First-principles data

O-vacancy defect with both H and F introduced, close to the am-SiO2/am-InGaZnO4 interface in model 2, 6.6 Å into the amorphous InGaZnO4 from interface 1 by HSE06 (remark: one site in one model) → net spin moment (charge state 0) 0.00 μB
quartz (silicon dioxide) (P3_221, no. 154), Mg_Si–N_O complex, charge -1, spin 1, about C1 symmetry, nucleus: O with 2 Si at 1.60 to 1.62 Å, 2.71 Å from the atom with the most spin by DD-PBE0 on HSE06 geometries → isotropic ¹⁷O hyperfine coupling a -3.77 MHz, axial ¹⁷O hyperfine coupling b (A∥ = a + 2b) -1.06 MHz, quadrupole coupling eQVzz/h of ¹⁷O -5.27 MHz, net spin on the atom (in its Voronoi cell) 0.013 electrons
Si–O bond cleavage in Si(OH)3-OSiH3 (a cluster model of SiO2) by H3PO4 in aqueous solution, 3 further explicit waters, etchant at 1 mol/L, associative path by r²SCAN-D4/SMD//B3LYP-D4 (remark: this method missed its lab check) → Gibbs energy barrier at 25 °C (largest rise from the reactants or any minimum reached first) 65.6 kJ/mol, log10 of the Eyring rate per bond in s⁻¹ (25 °C, 1 mol/L of etchant) 1.3
H-passivated Si0.5Ge0.5(001)-(2×1) strained to the Si lattice constant (−2.0%), reaction Si2H6(g) + H* → SiH3* + SiH4(g) (exchange with a surface group; the molecule's Si atom gives one of its own H atoms to the leaving group, and takes the surface's) at a surface Si atom, 2.36 nm² cell by ωB97M-V//r²SCAN+rVV10 with a CCSD(T) cluster correction (remark: not checked against measurements; one random arrangement of the alloy) → activation barrier (from the adsorbed state) 2.02 eV, transition-state energy (relative to the separated reactants) 1.54 eV, reverse barrier (from the adsorbed products) 2.08 eV, overall barrier (largest rise from any state to a later one, desorption included) 2.02 eV
gas-phase ion-pair formation e⁻ + GeCl2(OiPr) → GeCl(OiPr)⁺ + Cl⁻ + e⁻ by PBE0-D3(BJ)//ωB97X-D3(BJ) (remark: not checked against measurements) → thermochemical threshold energy at 0 K 7.67 eV
amorphous HfO2 with 6.7 OH per nm², reaction O-H* + HfI4 → O-HfI3* + HI at a full inhibitor layer of acetylacetone (enol) (bound by Hacac + OH* → C5H7O2* + H2O; 3.3 per nm²), 1.19 nm² cell, gas at 10 Pa by transition-state theory on r²SCAN+rVV10 (remark: not checked against measurements; a surface atom is drawn up, over an unknown barrier; an unconfirmed saddle; one patch of a glass that a learned potential made; with estimated vibrations) → log10 of the net rate per site in s⁻¹, ignoring competing reactions (150 °C) -9.0, log10 of the net rate per site in s⁻¹, ignoring competing reactions (250 °C) -7.6, log10 of the net rate per site in s⁻¹, ignoring competing reactions (350 °C) -6.6
two-HF pathway for Ga–O cleavage in the Ga(OH)2(H2O)-OGa(OH)2(H2O) model of Ga2O3 in aqueous solution, 3 further explicit waters, etchant at 1 mol/L, its parts already together, a path on which the metal first binds the new group by ωB97M-V/C-PCM//B3LYP-D4 (remark: this method missed its lab check; the change with temperature is unreliable; the metal has fewer neighbors than in many solids, so may react far more easily than its film; the metal may hold too few waters; ωB97M-V's barriers on metals are below measured ones; forms with a further bridge, which can be much lower, were left out) → log10 of the Eyring rate per bond in s⁻¹ (80 °C, 1 mol/L of preassociated etchant) 4.6
a-InGaZnO4 model prepared by cooling at 3 K/ps, Zn atom (bonded to 4 O; 3.85 Å from the defect) at an O vacancy holding one H (charge +1; as H on metal; the missing O was bonded to 1 In, 1 Ga and 2 Zn; nearest metals Zn at 1.8 Å, In at 2.2 Å, Zn at 2.3 Å, Zn at 3.0 Å and Ga at 3.1 Å) by r2SCAN (remark: not checked against measurements; a learned potential made the glass; without the cell's charged background, about 0.2 eV higher per unit of positive charge; with the core hole its sign may differ) → initial-state Zn 1s binding-energy shift (relative to its element's mean in the defect-free film) -0.04 eV, initial-state Zn 1s binding-energy shift (relative to the same atom without the defect) 0.08 eV
amorphous In-Zn oxide (In:Zn = 2:1), In atom (with a share of the trapped electrons; neighbours O at 2.04, 2.18 and 2.31 Å; nearest metal In at 2.71 Å; 3.06 Å from the defect) at interstitial H (charge -1; as a hydroxyl; nearest metals Zn at 2.2 Å, In at 2.6 Å, Zn at 2.9 Å, In at 3.1 Å and In at 3.1 Å) by r2SCAN (remark: not checked against measurements; a learned potential made the glass; the structure isn't a minimum in HSE06; it may ionize in a larger cell; metals trap two of the electrons, and in HSE06 such forms are almost never as stable as charge +1; includes a lasting rearrangement of the glass; without the cell's charged background, about 0.2 eV higher per unit of positive charge; with the core hole its sign may differ) → initial-state In 1s binding-energy shift (relative to its element's mean in the defect-free film) 0.47 eV, initial-state In 1s binding-energy shift (relative to the same atom without the defect) 0.50 eV
bare W(110), MoO2Cl2 adsorbed on a full inhibitor layer of bis(dimethylamino)dimethylsilane (bound by SiMe2(NMe2)2 → SiC4H12N* + C2H6N*; 1.3 per nm²), less one molecule per cell,, 1.48 nm² cell by transition-state theory on optB88-vdW//r²SCAN+rVV10 (remark: not checked against measurements; with estimated vibrations) → Arrhenius activation energy of molecular desorption (400 °C) 3.89 eV, log10 of the rate constant of molecular desorption in s⁻¹ (250 °C) -19.5, log10 of the rate constant of molecular desorption in s⁻¹ (400 °C) -11.1, log10 of the rate constant of molecular desorption in s⁻¹ (550 °C) -5.8
a-Ga2O3, O atom (bonded to 4 Ga; 2.24 Å from the defect) at an O vacancy holding one H (charge +1; as H on metal; the missing O was bonded to 3 Ga; nearest metals Ga at 1.8 Å, Ga at 1.9 Å, Ga at 2.4 Å, Ga at 3.3 Å and Ga at 3.6 Å) by r2SCAN (remark: such values missed their lab check; a learned potential made the glass) → quadrupole coupling C_Q of ¹⁷O 2.54 MHz, field-gradient asymmetry η 0.49
AlMe2Cl adsorbed on bare Ru(0001), coverage 0.99 per nm², intact by r²SCAN+rVV10 (remark: this method missed its lab check; at best metastable, as a reacted form is lower in r2SCAN+rVV10) → adsorption energy (against half a free [AlMe2Cl]2 molecule) -1.55 eV
the gas-phase reaction YCp2I → YCp2 + I by a collision-limit estimate on PBE0-D3(BJ) (remark: not checked against measurements) → log10 of an upper bound on the high-pressure rate constant in s⁻¹ (200 °C) -27.3, log10 of an upper bound on the high-pressure rate constant in s⁻¹ (300 °C) -19.6, log10 of an upper bound on the high-pressure rate constant in s⁻¹ (400 °C) -14.2
a single Mo adatom on two layers of pseudomorphic Pd on Mo(110) by r²SCAN+rVV10 (remark: this method missed its lab check on metal adatoms; a lower site may have been missed; the added element's arrangement is assumed; one such structure, met by chance) → adsorption energy from the free atom, once it has entered or rearranged the surface -4.730 eV
electron-impact ion-pair formation from gas-phase NI2 giving NI⁺ and I⁻ by r²SCAN-D4//ωB97X-D3(BJ) (remark: not checked against measurements) → thermochemical threshold energy at 0 K 8.17 eV
gaseous CuHCl, name: chlorohydridocopper by ωB97X-D3(BJ) → Cu-H distance 1.481 Å, Cu-Cl distance 2.127 Å, Cl-Cu-H angle 180 degrees
SrRh2P2 (I4/mmm), r2SCAN structure by r²SCAN + SOC → product ρλ of resistivity and mean free path (constant mean free path, along a) 12.6 ×10⁻¹⁶ Ω m², product ρλ of resistivity and mean free path (constant mean free path, along c) 17.9 ×10⁻¹⁶ Ω m², product ρλ of resistivity and mean free path (constant mean free path, from the conductivity's mean over directions) 14.0 ×10⁻¹⁶ Ω m²
sinoite (disilicon dinitride oxide), N_O–N_O complex, charge +2, C1 but nearly Cs symmetry, local vibrational mode: the 2nd highest of 2, in a phonon gap by RPBE at r²SCAN's lattice (remark: its lab check passed, but had no case like this) → harmonic wavenumber 836 cm-1
the aqueous cleavage of the Si-Si bond of SiH2(SiH3)-SiH3 (a cluster model of silicon) by F⁻ with NH4⁺, 3 further explicit waters, etchant at 1 mol/L, its parts already together, associative path by ωB97M-V/SMD//B3LYP-D4 (remark: this method missed its lab check) → electronic energy of the reactant complex relative to the separated reactants -21.9 kJ/mol, electronic energy of the first transition state relative to the separated reactants (Si-F forms) 7.0 kJ/mol, electronic energy of the first intermediate relative to the separated reactants (adduct) -0.8 kJ/mol, electronic energy of the second intermediate relative to the separated reactants (with the bond broken and a new group on the center) 39.1 kJ/mol, electronic energy of the third transition state relative to the separated reactants (Si-O forms and 2 H transfers) 62.6 kJ/mol, electronic energy of the product complex relative to the separated reactants -85.1 kJ/mol
oxygen interstitial (O_i) in amorphous In-Ga oxide with In:Ga = 3:1, at a site where it rests at charge 0 as a peroxide ion, with O bonded to Ga at 1.90 Å, In at 2.24 Å, In at 2.45 Å, and O bonded to In at 2.18 Å, In at 2.28 Å, Fermi level at the conduction band minimum, against ½O2 by r2SCAN (remark: a learned potential made the glass; not checked against measurements, and a related check on crystals missed; a single hole may be bound too weakly; one site in one model) → formation energy (charge -1) 0.67 eV
4H-silicon carbide, Be_Si–H_i complex, on the quasi-cubic site of Si, net spin 1 μB at charge 0 and 0 μB at charge -1, in a metastable form at charge -1 by HISS (remark: this method missed its lab check) → transition level above valence band (0/-1) 0.51 eV, transition level below conduction band (0/-1) 3.17 eV
the reaction Rh(C2H4)2(acac)* → Rh(CH3C(O)CHC(CH2)O)(C2H4)2* + H* on Rh(111), acac: acetylacetonate by rev-vdW-DF2 (remark: this method missed its lab check; it probably has a faster way to split) → activation barrier from the adsorbed reactant 0.45 eV, energy of the transition state relative to the gas-phase reactant -2.02 eV
N_O in amorphous In-Ga-Zn-O (In:Ga:Zn = 2:3:1), at an O site originally bonded to Ga at 1.84 Å, Ga at 1.85 Å, In at 2.16 Å by r2SCAN (remark: a learned potential made the glass; not checked against measurements, and a related check on crystals missed; a single hole may be bound too weakly; one site in one model) → transition level below conduction band (0/-1) 0.68 eV, transition level above valence band (0/-1) 0.93 eV
amorphous In-Ga oxide (In:Ga = 1:1), O atom (bonded to 1 In and 2 Ga at 1.84 to 2.11 Å), defect-free, quenched sample 1 by r2SCAN (remark: such values missed their lab check; a learned potential made the glass) → quadrupole coupling C_Q of ¹⁷O 5.22 MHz, field-gradient asymmetry η 0.40